When the aqueous-phase oxidation of the germanium–silicon bond in GeH(SiH3)2-SiH3 (a model cluster for SiGe) using H2O2 as the oxidant along with HCl (+3 explicit H2O, [preassociated etchant] = 1 M, one-step oxidation) is calculated with LC-ωPBE-D3(BJ)/SMD//B3LYP-D4 (remark: this method missed its lab check; the change with temperature is unreliable; ωB97M-V's barriers for Ge and SiGe are far above those from measured etch rates), the log10 of the Eyring rate constant per bond (s⁻¹) at 80 °C and 1 M preassociated etchant is -12.2. When Y-for-Ru substitution in amorphous Ru50Ti50 (average over sites) is calculated with DFT-r2SCAN (remark: a learned potential made the glass), the net atomic charge of Y from Bader analysis is 1.22 e, the V_Bader(Y) is 14.8 Å^3, the local magnetic moment of Y is 0 μ_B and the separation of the yttrium atom from its closest neighbor is 2.67 Å. We ran DFT-HSE06 on Ge on Ga's site next to N on O's site in beta-Ga2O3 (C2/m) (charge +1, spin 1/2, on the Ga site with 4 O at a mean 1.84 Å and the O site with 3 Ga at a mean 1.87 Å, about C1 symmetry, nucleus: Ga with 5 O at 1.94 to 2.09 Å and 1 N at 2.01 Å, 2.01 Å from the atom with the most spin) (remark: the isotropic part lacks core polarization) and found that its ⁶⁹Ga A-tensor eigenvalue of least magnitude is -78.0 MHz, its ⁶⁹Ga A-tensor eigenvalue of intermediate magnitude is -80.4 MHz and its principal value of A(⁶⁹Ga) with the greatest magnitude is -83.2 MHz. When an O_i center in Pt2Al3 (P-3m1) (displacing one Pt atom from its lattice site) is calculated with RPBE (remark: not checked against measurements; a lower pair with a displaced host atom isn't counted), the E_f − E_f,min for O sites, Pt-rich limit bounded by zero native defect formation energy is 0.00 eV, the E_f − E_f,min for O sites, Al-rich limit bounded by zero native defect formation energy is 1.81 eV and the E_f − E_f,min for O sites at mid-range chemical potentials is 0.64 eV. We ran r²SCAN+rVV10 on Ce-doped antipolar orthorhombic Pbca ZrO2 with 12.5% of the cation sites occupied by Ce (epitaxially strained to the (001) plane of the polar phase at -2% biaxial strain, in its own lowest-energy orientation, single Zr28Ce4O64 SQS) and found that its volume per cation is 34.57 Å^3 and its mean in-plane stress (tensile positive) is -0.3 GPa. When MoOCl4(ads) on Mo3Si(110) with Si termination and a precoverage of 8.9 Si/nm² (1.35 nm² surface supercell) is calculated with rev-vdW-DF2 (remark: an adsorbed state may be short-lived; it may split as it lands), the net charge of the adsorbed species by Bader analysis is -2.00 e, the adsorption-induced work function change is 0.38 eV and the highest harmonic vibrational frequency of the adsorbate is 679 cm^-1. We ran harmonic transition-state theory on RPBE//rev-vdW-DF2 on the reaction SiH3Cl* → SiH2Cl* + H* on Si-terminated NiSi2(111) precovered with 5.2 CH2CHCH2 per nm² (1.15 nm² cell) (remark: the surface itself rearranges; the layer has a lower arrangement that the search missed; the layer rearranges into a higher form than its reference, and a lower one may exist; the search may have missed a lower arrangement of the layer) and found that its 300 °C reverse rate constant per site at unit coverages, log10(k/s⁻¹) is -4.8. We ran r²SCAN+rVV10//rev-vdW-DF2 on the reaction CH2C(O)CHC(CH2)O* + O* → CH2C(O)CHC(CH)O* + OH* on the Ir(100) surface (remark: not checked against measurements) and found that its energy of reaction with all species adsorbed separately is -0.12 eV. When the band of the antisymmetric deformation of CH3 bonded to C (6 modes per cell) at the reacting site before the step O-SiH2(NHtBu)* + H2O → O-SiH2(OH)* + tBuNH2 (earlier: SiH2(NHtBu)2 binds at O-H and loses NHtBu as tBuNH2) on amorphous InGaZnO4 surface with 6.9 OH groups per nm² (1.2 nm² supercell) is calculated with DFT-PBEsol (remark: not checked against measurements; one small patch, and a learned potential made the glass), the IIR per cell (E ⊥ surface) is 12 km/mol. We ran DFT (LDA) on polar Pca21 HfO2 containing 12.5 La atoms per 100 cation sites and 3.12 compensating vacancies per 100 O sites (dopants successively filling adjacent cation sheets normal to [001]) (cell and ions relaxed to zero stress, Hf28La4O62 cell, single-domain state, 1 along the long axis, 3 along P measured from the fluorite phase) (remark: not checked against measurements; the polar phase is strongly distorted) and found that its elastic constant C11 is 380 GPa, its elastic constant C22 is 400 GPa, its elastic constant C33 is 360 GPa, its elastic constant C23 is 138 GPa, its elastic constant C13 is 129 GPa and its elastic constant C12 is 155 GPa. When the band of the C-C stretch of CH bonded to two C and Ru (mixed with the bend of CH bonded to two C and Ru; the higher in wavenumber of 2 such; 2 modes per cell) at the reacting site after the step RuCp2 → Ru(C5H5)* + C5H5* on bare Ta(110) (1.2 nm² cell) is calculated with r²SCAN+rVV10 (remark: not checked against measurements; the product may have lower forms), the IIR per cell (E ⊥ surface) is 0.8 km/mol. When a nearest-neighbor B_C–Mg_Si pair in 4H-SiC (4H polytype, charge 0, spin 1/2, on the hexagonal site of Si and the quasi-cubic site of C, about C1 symmetry, nucleus: C with 3 Si at 1.86 Å and 1 Mg at 2.15 Å, with the most spin) is calculated with PBEsol on HSE06 geometries (remark: this charge is never the stable one), the A_iso(¹³C) is 20.1 MHz, the dipolar ¹³C hyperfine coupling constant T (A∥ = a_iso + 2T) is 27.5 MHz and the spin density integrated over the atom's Voronoi cell is 0.290 electrons. When the reaction Rh(C2H4)2(acac)* → Rh(CH3C(O)CHC(CH2)O)(C2H4)2* + H* on Rh(111) precovered with 5.7 NH per nm² (1.57 nm² cell, acac: acetylacetonate) is calculated with rev-vdW-DF2 (remark: this method missed its lab check on clean surfaces' barriers; the barrier may be far too high, as the path may not begin at the reactant's lowest pose; any barrier to entering the layer is left out), the energy of the activated complex relative to the reactant in the gas phase is 0.01 eV. When the band of the Si-O stretch of OH bonded to Hf and Si (one mode per cell) at the reacting site before the step O-Hf(OMe)3* → O-HfH(OMe)2* + H2C=O (earlier: Hf(OMe)4 monomer binds at O-H and loses OMe as MeOH) on Q³ α-cristobalite SiO2(101) surface (4.9 SiOH nm⁻²) (1.6 nm² supercell) is calculated with r²SCAN+rVV10 (remark: such values missed their lab check in r2SCAN+rVV10), the vibrational frequency in the harmonic approximation is 853 cm^-1 and the harmonic frequency with H replaced by D is 858 cm^-1. We ran DFT-r2SCAN on an In atom (bonded to 6 O; 2.45 Å from the defect) at an O vacancy (charge +2; the missing O was bonded to 2 In and 1 Ga; nearest metals Ga at 2.1 Å, In at 2.4 Å, In at 2.4 Å, Zn at 2.9 Å and In at 3.5 Å) in amorphous oxide with a metal composition of In:Ga:Zn = 10:1:1 (remark: not checked against measurements; a learned potential made the glass; without the cell's charged background, about 0.2 eV higher per unit of positive charge; with the core hole its sign may differ) and found that its initial-state indium 1s core-electron binding energy minus its mean value in the film without defects is -0.14 eV and its change in the atom's initial-state In 1s binding energy on introducing the defect is 0.14 eV. When an O atom (bonded to 2 In and 2 Zn; to 1 In and 2 Zn without the defect; 3.86 Å from the defect) at an O vacancy holding two H (charge +2; as one H on metal and a hydroxyl; the missing O was bonded to 3 In; nearest metals In at 1.9 Å, In at 2.3 Å, In at 2.7 Å, Zn at 3.3 Å and Zn at 3.4 Å) in amorphous ternary oxide containing indium and zinc in a mole ratio of 1 to 1 is calculated with DFT-r2SCAN (remark: not checked against measurements; a learned potential made the glass; includes a lasting rearrangement of the glass; without the cell's charged background, about 0.2 eV higher per unit of positive charge; with the core hole its sign may differ), the initial-state oxygen 1s core-electron binding energy minus its mean value in the film without defects is 0.19 eV and the change in the atom's initial-state O 1s binding energy on introducing the defect is 0.99 eV. We ran r²SCAN+rVV10 on HfO2:(La,V) in the polar Pca2₁ phase, on 9.38% and 9.38% of cation sites respectively (zero stress, single Hf26La3V3O64 SQS, single domain, axis 1 ∥ long axis, axis 3 ∥ P (fluorite reference)) (remark: not checked against measurements; the polar phase is strongly distorted) and found that its elastic constant C44 is 67 GPa, its elastic constant C55 is 34 GPa and its elastic constant C66 is 71 GPa. We ran RPBE//r²SCAN+rVV10 on the etch step (*Ge)(*GeH)2Ge(OCH3) + H2O(g) → (*Ge)(*GeH)Ge(OCH3)(OH) + *GeH2 (H2O breaking the Ge-Ge chain bond) on H-terminated Ge(110) (one H per surface Ge atom) (1.36 nm² supercell) (remark: not checked against measurements) and found that its adsorption energy E_ads before reaction (negative = exothermic) is 0.06 eV and its product energy relative to the separated reactants is 1.68 eV. We ran r²SCAN ΔSCF on a nearest-neighbor Mg_Si–Si_N pair in β-Si3N4 (charge +3, on the N site with 3 Si at 1.73 to 1.74 Å, atom: Mg with 6 N at 2.24 to 2.82 Å and 2 Si at 2.89 Å, part of the defect) (remark: such values missed their lab check, which had only other elements; the frozen core may make Mg's shifts 10 to 20% too large) and found that its Mg 2p BE shift referenced to the magnesium-on-silicon defect with charge -2 is 7.31 eV, its initial-state term of ΔEB(Mg 2p) (reference: Mg on the Si site, defect charge -2) is 7.45 eV and its final-state screening term in ΔEB(Mg 2p) relative to Mg_Si(q = -2) is -0.14 eV. When V_Si near the Si2N2O/Si(001) interface (3.5 Å from interface 2 into the Si, bonded to 4 Si atoms) is calculated with DFT-HSE06 (remark: one site in one model; one charge is only metastable; includes a wider rearrangement of the stack; its rebonding leaves an atom further out short of a bond; this method missed its lab check), the Et − Ev (+2/+1), Si is -0.31 eV, the energy from the +2/+1 defect level up to the conduction band minimum of silicon is 1.44 eV, the +2/+1 trap level above the valence band edge of amorphous Si2N2O is 1.48 eV and the thermodynamic transition level (+2/+1), energy below the conduction band minimum of amorphous Si2N2O is 3.53 eV. We ran PBEsol ΔSCF on r²SCAN+rVV10 geometries on a C atom (bonded to H and 2 C, and to Co of the surface; one of 3 alike) of intact adsorbed benzotriazole on clean Co(0001) surface (adsorbate coverage of 1.19 per nm²) (remark: not checked against measurements) and found that its core-level C 1s binding-energy shift (relative to C bonded to H and 2 C in gaseous benzotriazole, a mean over 3 such atoms, after adding the adsorbate-free surface's work function) is -0.87 eV. When the gas-phase conversion of SiH2INH2 to SiH2(NH2)2 via protonolysis by NH3 with release of HI is calculated with ωB97X-D3(BJ), the reacting Si-I bond length in reactant 1 is 2.45 Å, the Mayer bond order of the reacting Si-I bond in the first reactant is 1.09, the Hirshfeld stockholder charge of the first reactant's silicon atom is 0.34 e, the length of the hydrogen–nitrogen bond that reacts in the second reactant is 1.01 Å and the Mayer bond order (MBO) of the reactive H–N bond in the second reactant is 1.00. We ran HSE06 on r²SCAN geometries on the Ia-3 phase of In2O3 in which phosphorus substitutes for 6.25% of the indium atoms (1.9×10²¹ dopants per cm³) (r2SCAN cell dimensions of the dopant-free crystal, periodic neutral dopants on 6-coordinate sites with O ligands, local point group 2, spin-orbit effects excluded) (remark: not checked against measurements) and found that its calculated undoped band-gap energy Eg0 is 2.587 eV. When silicon replacing nickel at the pure edge (1/2)⟨110⟩ dislocation in Ni (Fm-3m) (1/2⟨110⟩(111) slip system, dislocation line along ⟨112⟩, one defect every 8.7 Å along the dislocation) is calculated with r²SCAN on RPBE geometries (remark: this method missed its lab check), the segregation energy to the dislocation, sign chosen so that positive means attraction is 0.17 eV.